Relaxed structures from a DFT study of these cases:
- the Ru-N pair (Ru on Mo's site and interstitial N) in Mo (Im-3m); 108-site supercell
- Ru on Mo's site in Mo (Im-3m); 108-site supercell
- interstitial N in Mo (Im-3m); 108-site supercell

They can include metastable forms, forms that only their symmetry keeps from distorting, and reference structures, such as a clean host or a free molecule. Many lattices were held, and may come from another functional. Learned potentials proposed many of the starting structures, and made any amorphous part.

A supercell with Ru in place of Mo and interstitial N (107 Mo, 1 N and 1 Ru atoms), relaxed in r2SCAN:
109
Lattice="0 -9.4647 -9.4647 9.4647 -9.4647 0 -9.4647 -9.4647 0" pbc="T T T"
Mo 3.129 -25.235 -9.461
Mo 3.18 -15.77 -9.461
Mo -0.049 -25.261 -9.416
Mo 6.358 -15.797 -9.416
N -1.577 -25.193 -7.887
Mo 1.555 -23.621 -7.887
Ru -1.577 -23.26 -7.887
Mo -4.732 -20.485 -7.887
Mo 1.577 -20.485 -7.887
Mo 4.725 -20.527 -7.887
Mo -1.577 -20.408 -7.887
Mo 7.887 -17.711 -7.887
Mo -7.887 -17.373 -7.887
Mo 4.732 -17.373 -7.887
Mo -4.74 -17.339 -7.887
Mo -1.577 -17.326 -7.887
Mo 1.586 -17.339 -7.887
Mo -4.75 -14.204 -7.887
Mo -1.577 -14.228 -7.887
Mo 1.595 -14.204 -7.887
Mo 4.755 -14.156 -7.887
Mo -1.577 -11.156 -7.887
Mo 1.585 -11.062 -7.887
Mo 6.358 -15.797 -6.358
Mo 9.416 -15.797 -6.358
Mo 0.03 -22.031 -6.28
Mo -6.308 -18.924 -6.306
Mo -3.158 -18.903 -6.307
Mo 0.003 -18.903 -6.307
Mo 3.153 -18.924 -6.306
Mo -6.335 -15.77 -6.314
Mo -3.164 -15.771 -6.301
Mo 0.009 -15.771 -6.301
Mo 3.18 -15.77 -6.314
Mo -6.309 -12.618 -6.306
Mo -3.158 -12.644 -6.307
Mo 0.003 -12.644 -6.307
Mo 3.154 -12.618 -6.306
Mo 6.28 -12.566 -6.28
Mo -3.176 -9.516 -6.289
Mo 0.021 -9.516 -6.289
Mo 7.887 -14.156 -4.755
Mo -1.577 -20.485 -4.733
Mo 1.587 -20.486 -4.723
Mo -4.739 -17.339 -4.726
Mo -1.577 -17.339 -4.724
Mo 1.584 -17.339 -4.726
Mo 4.735 -17.339 -4.735
Mo -7.898 -14.189 -4.743
Mo -4.739 -14.197 -4.725
Mo -1.577 -14.204 -4.715
Mo 1.585 -14.197 -4.725
Mo 4.743 -14.189 -4.743
Mo -1.577 -11.062 -4.725
Mo -4.741 -11.045 -4.723
Mo 1.586 -11.045 -4.723
Mo 4.723 -11.021 -4.723
Mo -1.577 -7.908 -4.732
Mo 1.575 -7.874 -4.735
Mo -3.158 -18.924 -3.157
Mo 0.003 -18.924 -3.157
Mo 3.155 -18.927 -3.155
Mo -6.31 -15.767 -3.155
Mo 3.155 -15.767 -3.155
Mo 6.314 -15.77 -3.18
Mo -9.461 -12.618 -3.154
Mo -6.31 -12.613 -3.155
Mo -3.159 -12.618 -3.156
Mo 0.004 -12.618 -3.156
Mo 3.155 -12.613 -3.155
Mo 6.306 -12.618 -3.154
Mo -3.158 -9.459 -3.153
Mo 0.003 -9.459 -3.153
Mo 3.155 -9.462 -3.155
Mo -0.004 -6.306 -3.18
Mo -3.151 -15.77 -3.129
Mo -0.004 -15.77 -3.129
Mo -1.577 -17.373 -1.578
Mo 1.575 -17.339 -1.575
Mo -4.721 -14.189 -1.566
Mo -1.577 -14.156 -1.555
Mo 1.566 -14.189 -1.566
Mo 4.725 -14.197 -1.585
Mo 7.887 -11.062 -1.585
Mo -7.878 -11.045 -1.586
Mo -4.742 -11.021 -1.587
Mo -1.577 -11.02 -1.577
Mo 1.587 -11.021 -1.587
Mo 4.723 -11.045 -1.586
Mo -4.739 -7.874 -1.584
Mo -1.577 -7.875 -1.586
Mo 1.584 -7.874 -1.584
Mo 4.735 -7.874 -1.575
Mo -1.577 -4.739 -1.595
Mo 1.585 -4.732 -1.585
Mo -6.311 -12.618 -0.004
Mo -3.185 -12.566 -0.03
Mo 0.03 -12.566 -0.03
Mo 3.156 -12.618 -0.004
Mo -6.308 -9.459 -0.003
Mo 3.153 -9.459 -0.003
Mo 6.289 -9.516 -0.021
Mo -3.158 -9.439 -0.003
Mo 0.003 -9.439 -0.003
Mo -3.164 -6.307 -0.009
Mo 0.009 -6.307 -0.009
Mo -3.158 -3.179 -0.003
Mo 0.003 -3.179 -0.003
Mo 0.021 -0.052 -0.021

A supercell with Ru in place of Mo and interstitial N (107 Mo, 1 N and 1 Ru atoms), relaxed in r2SCAN:
109
Lattice="0 -9.4647 -9.4647 9.4647 -9.4647 0 -9.4647 -9.4647 0" pbc="T T T"
Mo -0.002 -22.087 -9.463
Mo 3.145 -22.08 -9.458
Mo -6.317 -18.937 -9.457
Mo -3.155 -18.939 -9.455
Mo 0.005 -18.939 -9.458
Mo 3.158 -18.926 -9.459
Mo -6.319 -15.774 -9.455
Mo 0.008 -15.775 -9.454
Mo -3.155 -12.612 -9.454
Mo 0.003 -12.617 -9.459
Mo 3.156 -12.624 -9.459
Mo -0.004 -9.463 -9.459
Mo -3.154 -15.774 -9.433
Ru -1.588 -23.672 -7.887
Mo 1.532 -23.669 -7.887
Mo -1.585 -20.552 -7.887
Mo -4.727 -20.529 -7.887
Mo 1.573 -20.511 -7.887
Mo 4.737 -20.488 -7.887
Mo -4.738 -17.357 -7.887
Mo -1.57 -17.368 -7.887
Mo -7.909 -17.347 -7.887
Mo 1.596 -17.348 -7.887
Mo 4.747 -17.338 -7.887
Mo 7.869 -17.252 -7.887
N 6.339 -15.746 -7.887
Mo -4.749 -14.19 -7.887
Mo -1.57 -14.19 -7.887
Mo 1.611 -14.198 -7.887
Mo 4.833 -14.215 -7.887
Mo -1.579 -11.009 -7.887
Mo 1.578 -11.042 -7.887
Mo -0.002 -22.087 -6.311
Mo 3.145 -22.08 -6.316
Mo -3.155 -18.939 -6.32
Mo 0.005 -18.939 -6.316
Mo 3.158 -18.926 -6.315
Mo -6.319 -15.774 -6.32
Mo -3.154 -15.774 -6.342
Mo 0.008 -15.775 -6.321
Mo 3.155 -15.773 -6.286
Mo -3.155 -12.612 -6.321
Mo 0.003 -12.617 -6.316
Mo 3.156 -12.624 -6.315
Mo 6.296 -12.606 -6.265
Mo -3.154 -9.465 -6.286
Mo -0.004 -9.463 -6.315
Mo 3.147 -9.472 -6.318
Mo 0.013 -6.323 -6.265
Mo 6.288 -15.796 -5.955
Mo -4.736 -17.356 -4.759
Mo -1.571 -17.355 -4.758
Mo -4.736 -14.191 -4.758
Mo -1.572 -20.508 -4.736
Mo 1.582 -20.502 -4.725
Mo 1.576 -17.355 -4.734
Mo 4.707 -17.378 -4.677
Mo -7.888 -14.192 -4.736
Mo -1.572 -14.192 -4.748
Mo 1.578 -14.192 -4.734
Mo 4.714 -14.172 -4.683
Mo 7.906 -14.179 -4.712
Mo -4.735 -11.044 -4.734
Mo -1.573 -11.042 -4.734
Mo 1.577 -11.042 -4.733
Mo 4.726 -11.036 -4.731
Mo -1.553 -7.905 -4.683
Mo 1.584 -7.894 -4.731
Mo -3.157 -15.777 -3.272
Mo -3.154 -18.937 -3.179
Mo 0.004 -18.939 -3.164
Mo -6.317 -15.774 -3.179
Mo 0.005 -15.775 -3.179
Mo -6.319 -12.616 -3.164
Mo -3.155 -12.614 -3.179
Mo 0.007 -12.613 -3.161
Mo 3.144 -9.476 -3.165
Mo 3.147 -15.774 -3.131
Mo -9.458 -12.613 -3.149
Mo 3.145 -12.616 -3.146
Mo 6.31 -12.614 -3.131
Mo -6.321 -9.476 -3.145
Mo -3.154 -9.472 -3.131
Mo 0.004 -9.474 -3.146
Mo 0.005 -6.31 -3.131
Mo -3.157 -6.312 -3.038
Mo -1.553 -17.37 -1.627
Mo 1.584 -17.359 -1.579
Mo -4.75 -14.172 -1.627
Mo -1.559 -14.179 -1.597
Mo 1.577 -14.192 -1.574
Mo 4.729 -14.191 -1.552
Mo -7.887 -11.042 -1.577
Mo -4.739 -11.036 -1.579
Mo -1.572 -11.043 -1.574
Mo 1.582 -11.037 -1.585
Mo 4.73 -11.044 -1.575
Mo 7.892 -11.042 -1.576
Mo -4.736 -7.891 -1.551
Mo -1.571 -7.89 -1.552
Mo 1.576 -7.89 -1.575
Mo 4.707 -7.913 -1.633
Mo -1.572 -4.727 -1.562
Mo 1.578 -4.728 -1.576
Mo -3.177 -15.796 -0.354
Mo 0.013 -15.788 -0.045
Mo -3.169 -12.606 -0.045
Mo 6.311 -9.465 -0.024
Mo 3.155 -6.309 -0.024

A supercell with Ru in place of Mo and interstitial N (107 Mo, 1 N and 1 Ru atoms), relaxed in r2SCAN:
109
Lattice="0 -9.4647 -9.4647 9.4647 -9.4647 0 -9.4647 -9.4647 0" pbc="T T T"
Mo 3.155 -25.235 -9.463
Mo -6.309 -18.933 -9.461
Mo 3.154 -18.933 -9.461
Mo 3.155 -15.77 -9.463
Mo -3.158 -12.621 -9.461
Mo 0.003 -12.621 -9.461
Mo -3.16 -18.936 -9.438
Mo 0.005 -18.936 -9.438
Mo -3.159 -15.769 -9.437
Mo 0.004 -15.769 -9.437
Mo 7.887 -17.322 -8.256
Mo 1.538 -23.666 -7.882
Ru -1.577 -23.646 -7.934
Mo -4.734 -20.517 -7.883
Mo -1.577 -20.545 -7.878
Mo 1.579 -20.517 -7.883
Mo 4.738 -20.5 -7.884
Mo -4.742 -17.352 -7.879
Mo -1.577 -17.361 -7.856
Mo 1.588 -17.352 -7.879
Mo -7.89 -17.349 -7.917
Mo 4.736 -17.349 -7.917
Mo -4.75 -14.191 -7.882
Mo -1.577 -14.188 -7.877
Mo 1.595 -14.191 -7.882
Mo 4.772 -14.202 -7.882
Mo -1.577 -11.041 -7.915
Mo 1.572 -11.035 -7.884
Mo 0.005 -22.101 -6.298
Mo 3.152 -22.084 -6.311
Mo -3.162 -18.94 -6.311
Mo 0.007 -18.94 -6.311
Mo 3.173 -18.926 -6.311
N 7.887 -17.342 -6.319
Mo -6.331 -15.777 -6.31
Mo -3.162 -15.767 -6.311
Mo 0.007 -15.767 -6.311
Mo 3.176 -15.777 -6.31
Mo 6.329 -15.829 -6.291
Mo -3.152 -12.601 -6.31
Mo -0.003 -12.601 -6.31
Mo 3.158 -12.619 -6.311
Mo 6.305 -12.636 -6.298
Mo 3.137 -9.461 -6.311
Mo -3.121 -9.433 -6.308
Mo -0.034 -9.433 -6.308
Mo -0.019 -6.365 -6.291
Mo -1.577 -17.352 -4.767
Mo -1.577 -20.519 -4.747
Mo 1.585 -20.51 -4.737
Mo -4.742 -17.352 -4.743
Mo 1.587 -17.352 -4.743
Mo 4.729 -17.351 -4.707
Mo -7.897 -14.199 -4.742
Mo -4.74 -14.189 -4.74
Mo -1.577 -14.188 -4.732
Mo 1.585 -14.189 -4.74
Mo 4.742 -14.199 -4.742
Mo 7.887 -14.192 -4.738
Mo -4.728 -11.034 -4.738
Mo -1.577 -11.044 -4.706
Mo 1.573 -11.034 -4.738
Mo 4.725 -11.045 -4.737
Mo 1.58 -7.886 -4.707
Mo -1.577 -7.878 -4.375
Mo -3.158 -18.935 -3.182
Mo 0.003 -18.935 -3.182
Mo -6.307 -15.77 -3.156
Mo -3.159 -15.768 -3.179
Mo 0.004 -15.768 -3.179
Mo 3.152 -15.77 -3.156
Mo -9.461 -12.619 -3.155
Mo -6.311 -12.621 -3.153
Mo -3.158 -12.621 -3.155
Mo 0.004 -12.621 -3.155
Mo 3.156 -12.621 -3.153
Mo 6.306 -12.619 -3.155
Mo -6.312 -9.469 -3.156
Mo 3.157 -9.469 -3.156
Mo -3.174 -9.485 -3.103
Mo 0.02 -9.485 -3.103
Mo -3.175 -6.289 -3.1
Mo 0.02 -6.289 -3.1
Mo -1.577 -17.346 -1.703
Mo 1.586 -17.354 -1.606
Mo -4.736 -14.187 -1.584
Mo -1.577 -14.189 -1.571
Mo 1.582 -14.187 -1.584
Mo 4.723 -14.187 -1.569
Mo -7.879 -11.048 -1.587
Mo -4.743 -11.046 -1.574
Mo 1.588 -11.046 -1.574
Mo 4.724 -11.048 -1.587
Mo 7.887 -11.046 -1.602
Mo -4.74 -7.887 -1.555
Mo 1.585 -7.887 -1.555
Mo 4.724 -7.889 -1.606
Mo -1.577 -4.726 -1.563
Mo 1.587 -4.723 -1.569
Mo -1.577 -11.054 -1.549
Mo -1.577 -7.888 -1.456
Mo 0.019 -18.947 -0.052
Mo -3.185 -15.765 -0.061
Mo 0.03 -15.765 -0.061
Mo 6.291 -9.482 -0.052
Mo -3.172 -12.609 -0.006
Mo 0.017 -12.609 -0.006
Mo 3.155 -12.62 -0.002
Mo 3.154 -3.155 -0.002

A supercell with Ru in place of Mo and interstitial N (107 Mo, 1 N and 1 Ru atoms), relaxed in r2SCAN:
109
Lattice="0 -9.4647 -9.4647 9.4647 -9.4647 0 -9.4647 -9.4647 0" pbc="T T T"
Mo -6.31 -18.929 -9.461
Mo 3.155 -18.929 -9.461
Mo -3.172 -15.792 -9.417
Mo 0.018 -15.792 -9.417
Mo -3.172 -12.602 -9.417
Mo 0.018 -12.602 -9.417
Ru -1.577 -23.662 -8.036
Mo 1.556 -23.662 -7.913
Mo -4.739 -20.5 -7.899
Mo -1.577 -20.528 -7.913
Mo 1.584 -20.5 -7.899
Mo 4.725 -20.499 -7.882
Mo -7.88 -17.359 -7.899
Mo -4.74 -17.359 -7.882
Mo -1.577 -17.366 -7.865
Mo 1.585 -17.359 -7.882
Mo 4.726 -17.359 -7.899
Mo 7.887 -17.331 -7.913
Mo -4.747 -14.197 -7.865
Mo 1.592 -14.197 -7.865
Mo 4.754 -14.197 -7.913
Mo -1.577 -11.028 -7.865
Mo 1.585 -11.035 -7.882
Mo -1.577 -14.197 -7.77
Mo -3.186 -22.053 -6.35
Mo 0.032 -22.053 -6.35
Mo -9.433 -15.806 -6.35
Mo 6.278 -15.806 -6.35
Mo -3.159 -18.928 -6.309
Mo 0.004 -18.928 -6.309
Mo 3.155 -18.929 -6.312
Mo -6.308 -15.778 -6.309
Mo -3.158 -15.778 -6.286
Mo 0.003 -15.778 -6.286
Mo 3.154 -15.778 -6.309
Mo -6.308 -12.616 -6.309
Mo -3.158 -12.616 -6.286
Mo 0.003 -12.616 -6.286
Mo 3.154 -12.616 -6.309
Mo -3.159 -9.466 -6.309
Mo 0.004 -9.466 -6.309
Mo 3.155 -9.465 -6.312
Mo 7.887 -14.197 -5.146
Mo -1.577 -20.503 -4.765
Mo -7.883 -14.197 -4.765
Mo 4.728 -14.197 -4.765
Mo -1.577 -7.891 -4.765
Mo 1.578 -20.506 -4.725
Mo -4.738 -17.358 -4.729
Mo -1.577 -17.359 -4.723
Mo 1.583 -17.358 -4.729
Mo 4.732 -17.353 -4.725
Mo -4.739 -14.197 -4.723
Mo -1.577 -14.197 -4.686
Mo 1.584 -14.197 -4.723
Mo -4.738 -11.037 -4.729
Mo -1.577 -11.035 -4.723
Mo 1.583 -11.037 -4.729
Mo 4.732 -11.041 -4.725
Mo 1.578 -7.888 -4.725
Mo -0.003 -18.948 -3.155
Mo -3.161 -15.78 -3.15
Mo 0.006 -15.78 -3.15
Mo 3.173 -15.771 -3.155
Mo 6.344 -15.74 -3.163
N 7.887 -14.197 -3.191
Mo 6.344 -12.654 -3.163
Mo 9.431 -12.654 -3.163
Mo -6.328 -12.623 -3.155
Mo -3.161 -12.614 -3.15
Mo 0.006 -12.614 -3.15
Mo 3.173 -12.623 -3.155
Mo -6.31 -9.465 -3.154
Mo 3.155 -9.465 -3.154
Mo 6.313 -9.483 -3.155
Mo -3.151 -9.446 -3.155
Mo -0.003 -9.446 -3.155
Mo -0.034 -6.276 -3.163
Mo 3.137 -6.306 -3.155
Mo -1.577 -17.354 -1.582
Mo 1.587 -17.361 -1.589
Mo -4.735 -14.197 -1.582
Mo -1.577 -14.197 -1.571
Mo 1.58 -14.197 -1.582
Mo 4.731 -14.197 -1.556
Mo -7.892 -11.047 -1.584
Mo -4.742 -11.033 -1.589
Mo -1.577 -11.04 -1.582
Mo 1.587 -11.033 -1.589
Mo 4.737 -11.047 -1.584
Mo 7.887 -11.04 -1.556
Mo -4.728 -7.882 -1.584
Mo -1.577 -7.889 -1.556
Mo 1.573 -7.882 -1.584
Mo 4.723 -7.897 -1.589
Mo 1.579 -4.732 -1.556
Mo -1.577 -4.732 -1.243
Mo 0.016 -15.79 -0.025
Mo -6.308 -12.616 -0.002
Mo -3.171 -12.604 -0.025
Mo 0.016 -12.604 -0.025
Mo 3.153 -12.616 -0.002
Mo -9.461 -9.463 -0.002
Mo -3.159 -9.467 -0.002
Mo 0.004 -9.467 -0.002
Mo 6.306 -9.463 -0.002
Mo -6.312 -6.314 -0.002
Mo 3.157 -6.314 -0.002
Mo 6.294 -6.326 -0.025

A supercell with Ru in place of Mo and interstitial N (107 Mo, 1 N and 1 Ru atoms), relaxed in r2SCAN:
109
Lattice="0 -9.4647 -9.4647 9.4647 -9.4647 0 -9.4647 -9.4647 0" pbc="T T T"
Mo 0.019 -22.072 -9.448
Mo -3.155 -18.931 -9.437
Mo 6.297 -15.793 -9.448
Mo 3.156 -12.62 -9.437
Mo -3.143 -22.096 -9.084
Ru -1.539 -23.7 -7.853
Mo 1.551 -23.667 -7.888
Mo 1.577 -20.507 -7.887
Mo 4.728 -20.503 -7.913
Mo -1.573 -17.355 -7.889
Mo 1.578 -17.352 -7.886
Mo 4.733 -17.352 -7.887
Mo -7.89 -17.349 -7.885
Mo -4.737 -17.35 -7.889
Mo 7.893 -17.325 -7.888
Mo -4.746 -14.201 -7.912
Mo -1.575 -14.2 -7.914
Mo 1.581 -14.201 -7.889
Mo -1.574 -11.028 -7.912
Mo 1.575 -11.038 -7.889
Mo -4.752 -20.488 -7.841
Mo -1.552 -20.504 -7.835
Mo 4.729 -14.223 -7.835
Mo -3.154 -12.621 -6.427
Mo 0.011 -22.077 -6.279
Mo 3.147 -22.085 -6.335
Mo -3.155 -18.921 -6.286
Mo 0.008 -18.921 -6.301
Mo 3.147 -18.921 -6.319
Mo 6.31 -18.922 -6.335
Mo -6.317 -15.782 -6.318
Mo -3.154 -15.78 -6.334
Mo 0.006 -15.781 -6.317
Mo 3.147 -15.783 -6.301
Mo 6.302 -15.786 -6.279
Mo 0.006 -12.621 -6.334
Mo 3.147 -12.62 -6.286
Mo 0.008 -9.457 -6.318
Mo 3.146 -9.456 -6.302
Mo 0.023 -6.332 -6.286
Mo 6.297 -12.607 -6.18
Mo -4.752 -14.216 -4.782
Mo -1.558 -14.216 -4.775
Mo -4.752 -11.022 -4.782
Mo -1.558 -11.023 -4.782
Mo -1.571 -20.505 -4.711
Mo 1.579 -20.503 -4.728
Mo -4.738 -17.354 -4.731
Mo -1.575 -17.353 -4.73
Mo 1.578 -17.352 -4.735
Mo 4.728 -17.354 -4.728
Mo -7.892 -14.201 -4.735
Mo 1.579 -14.2 -4.73
Mo 4.731 -14.204 -4.711
Mo 7.894 -14.204 -4.746
Mo 1.58 -11.037 -4.731
Mo 4.725 -11.035 -4.705
Mo -1.573 -7.882 -4.735
Mo 1.579 -7.889 -4.733
Mo -3.156 -12.618 -3.5
Mo -3.153 -15.777 -3.179
Mo -6.312 -12.62 -3.18
Mo 0.002 -12.621 -3.179
Mo -6.307 -9.468 -3.151
Mo -3.155 -9.463 -3.18
Mo 0.005 -18.924 -3.149
Mo -6.305 -15.769 -3.148
Mo -0.005 -15.769 -3.147
Mo 3.149 -15.78 -3.149
Mo 3.146 -12.621 -3.146
Mo 6.311 -12.62 -3.128
Mo -0.006 -9.469 -3.148
Mo 3.149 -9.459 -3.148
Mo 6.312 -9.456 -3.146
Mo -3.154 -6.318 -3.148
Mo 0.005 -6.315 -3.148
Mo 0.008 -3.156 -3.148
Mo 1.583 -17.357 -1.581
Mo -1.579 -17.331 -1.575
Mo -4.695 -14.17 -1.573
Mo 1.556 -14.195 -1.575
Mo 4.725 -14.205 -1.578
N -3.158 -12.617 -1.555
Mo -4.704 -11.071 -1.575
Mo -1.604 -11.08 -1.573
Mo -7.868 -11.045 -1.577
Mo 1.562 -11.041 -1.579
Mo 4.724 -11.034 -1.579
Mo 7.895 -11.035 -1.578
Mo -4.73 -7.907 -1.577
Mo -1.58 -7.907 -1.578
Mo 1.577 -7.887 -1.578
Mo 4.732 -7.872 -1.579
Mo -1.57 -4.739 -1.591
Mo 1.597 -4.73 -1.578
Mo -1.609 -14.165 -1.545
Mo 0.006 -18.922 -0.006
Mo -0.001 -15.774 -0.011
Mo 3.147 -15.78 -0.006
Mo 3.145 -12.62 -0.01
Mo 6.311 -12.621 -0.032
Mo -6.306 -9.469 -0.004
Mo -0.003 -9.468 -0.004
Mo 3.148 -9.458 -0.004
Mo 6.31 -9.455 -0.01
Mo -3.154 -6.319 -0.009
Mo 0.005 -6.315 -0.005
Mo 3.158 -6.306 -0.004
Mo 0.009 -3.156 -0.009
